Computed values

crystal & case & theory & remark & O 1s BE shift (initial state only) vs. mean O BE of the defect-free film [eV] & initial-state ΔBE(O 1s) vs. the same atom without the defect [eV] \\
\hline
amorphous In-Ga-O with In:Ga = 1:5 & O atom (bonded to 3 Ga; 2.34 Å from the defect) at interstitial H (charge -1; as H on metal; nearest metals Ga at 1.6 Å, Ga at 2.1 Å, In at 2.9 Å, Ga at 3.0 Å and Ga at 3.0 Å) & r²SCAN & not checked against measurements; a learned potential made the glass; usually not the lowest form at this charge; without the cell's charged background, about 0.2 eV higher per unit of positive charge; with the core hole its sign may differ & -0.38 & -0.14 \\
amorphous In-Ga-Zn oxide (In:Ga:Zn = 1:4:1) & O atom (bonded to 3 Ga; to 1 In and 2 Ga without the defect; 2.32 Å from the defect) at an O vacancy holding two H (charge 0; as two H on metals; the missing O was bonded to 1 In, 1 Ga and 2 Zn; nearest metals Zn at 1.9 Å, Zn at 2.0 Å, In at 2.2 Å, Ga at 2.3 Å and Ga at 3.6 Å) & r²SCAN & not checked against measurements; a learned potential made the glass; includes a lasting rearrangement of the glass; with the core hole its sign may differ & 0.47 & -0.11 \\
amorphous In-Ga-Zn oxide (In:Ga:Zn = 4:1:1) & O atom (neighbours Zn at 1.95 Å (which has 5 O), In at 2.17 Å (5 O), In at 2.20 Å (5 O), In at 2.29 Å (7 O); 2.58 Å from the defect) at interstitial H (charge -1; as H on metal; nearest metals Zn at 1.7 Å, In at 1.9 Å, In at 3.1 Å, Zn at 3.2 Å and In at 3.2 Å) & r²SCAN & not checked against measurements; a learned potential made the glass; usually not the lowest form at this charge; without the cell's charged background, about 0.2 eV higher per unit of positive charge; with the core hole its sign may differ & -0.51 & 0.31 \\
amorphous In-Ga-O with In:Ga = 1:2 & O atom (bonded to 2 In and 2 Ga; 3.44 Å from the defect) at interstitial H (charge -1; as a hydroxyl; nearest metals Ga at 2.4 Å, In at 2.7 Å, Ga at 2.8 Å, Ga at 3.1 Å and Ga at 3.2 Å) & r²SCAN & not checked against measurements; a learned potential made the glass; metals trap two of the electrons, and in HSE06 such forms are almost never as stable as charge +1; includes a lasting rearrangement of the glass; without the cell's charged background, about 0.2 eV higher per unit of positive charge; with the core hole its sign may differ & 0.45 & 0.41 \\
amorphous In-Ga-Zn oxide (In:Ga:Zn = 3:1:1) & O atom (bonded to 1 In and 2 Ga; 3.96 Å from the defect) at an O vacancy (charge 0; the missing O was bonded to 2 In and 1 Ga; nearest metals In at 1.6 Å, Ga at 1.7 Å, In at 2.2 Å, In at 3.1 Å and Zn at 3.5 Å) & r²SCAN & not checked against measurements; a learned potential made the glass; with the core hole its sign may differ & 0.76 & -0.01 \\
amorphous Ga-Zn oxide (Ga:Zn = 1:5) & O atom (neighbours Ga at 1.80 Å (which has 3 O), Ga at 1.86 Å (4 O), Zn at 1.99 Å (4 O); 2.76 Å from the defect) at an O vacancy (charge +2; the missing O was bonded to 2 Ga and 1 Zn; nearest metals Ga at 2.1 Å, Zn at 2.6 Å, Zn at 3.0 Å, Ga at 3.3 Å and Zn at 3.4 Å) & r²SCAN & not checked against measurements; a learned potential made the glass; without the cell's charged background, about 0.2 eV higher per unit of positive charge; with the core hole its sign may differ & 0.60 & 0.78 \\
amorphous Ga-Zn-O with Ga:Zn = 2:1 & O atom (bonded to 2 Ga and 1 Zn; 3.83 Å from the defect) at an O vacancy holding one H (charge +1; as H on metal; the missing O was bonded to 3 Ga; nearest metals Ga at 1.8 Å, Ga at 1.9 Å, Ga at 2.8 Å, Ga at 3.5 Å and Ga at 3.7 Å) & r²SCAN & not checked against measurements; a learned potential made the glass; includes a lasting rearrangement of the glass; without the cell's charged background, about 0.2 eV higher per unit of positive charge; with the core hole its sign may differ & -0.20 & 0.02 \\
amorphous In-Zn-O with In:Zn = 5:1 & O atom (bonded to 3 In and 1 Zn; to 4 In without the defect; 2.80 Å from the defect) at an O vacancy (charge +2; the missing O was bonded to 1 In and 2 Zn; nearest metals In at 2.2 Å, Zn at 2.3 Å, Zn at 2.5 Å, In at 3.2 Å and In at 3.7 Å) & r²SCAN & not checked against measurements; a learned potential made the glass; without the cell's charged background, about 0.2 eV higher per unit of positive charge; with the core hole its sign may differ & -0.21 & -0.03 \\
amorphous In-Zn oxide (In:Zn = 2:1) & O atom (bonded to 3 In and 1 Zn; 3.61 Å from the defect) at interstitial H (charge -1; as H on metal; nearest metals In at 1.9 Å, In at 1.9 Å, In at 2.5 Å, In at 3.1 Å and In at 3.4 Å) & r²SCAN & not checked against measurements; a learned potential made the glass; the structure isn't a minimum in HSE06; usually not the lowest form at this charge; includes a lasting rearrangement of the glass; without the cell's charged background, about 0.2 eV higher per unit of positive charge; with the core hole its sign may differ & -0.17 & -0.17 \\
non-crystalline In–Ga–Zn oxide with [In]:[Ga]:[Zn] = 2:1:3 & O atom (bonded to 1 In and 3 Zn; to 2 In and 2 Zn without the defect; 3.02 Å from the defect) at an O vacancy (charge +2; the missing O was bonded to 1 Ga and 3 Zn; nearest metals Zn at 2.3 Å, Zn at 2.4 Å, Zn at 2.6 Å, Ga at 3.0 Å and Zn at 3.4 Å) & r²SCAN & not checked against measurements; a learned potential made the glass; without the cell's charged background, about 0.2 eV higher per unit of positive charge; with the core hole its sign may differ & -0.05 & -0.14 \\
non-crystalline In–Ga–Zn oxide with [In]:[Ga]:[Zn] = 1:3:2 & O atom (bonded to 1 Ga and 3 Zn; 2.96 Å from the defect) at interstitial H (charge +1; as a hydroxyl; nearest metals Ga at 2.3 Å, Ga at 2.4 Å, Zn at 2.5 Å, Zn at 2.9 Å and Ga at 3.1 Å) & r²SCAN & not checked against measurements; a learned potential made the glass; includes a lasting rearrangement of the glass; without the cell's charged background, about 0.2 eV higher per unit of positive charge; with the core hole its sign may differ & -0.20 & -0.03 \\
amorphous In-Ga-Zn oxide (In:Ga:Zn = 2:3:1) & O atom (bonded to 2 In and 2 Zn; 2.98 Å from the defect) at interstitial H (charge +1; as a hydroxyl; nearest metals Ga at 2.6 Å, In at 2.7 Å, In at 2.7 Å, Zn at 3.2 Å and Ga at 3.2 Å) & r²SCAN & not checked against measurements; a learned potential made the glass; includes a lasting rearrangement of the glass; without the cell's charged background, about 0.2 eV higher per unit of positive charge; with the core hole its sign may differ & -0.44 & -0.08 \\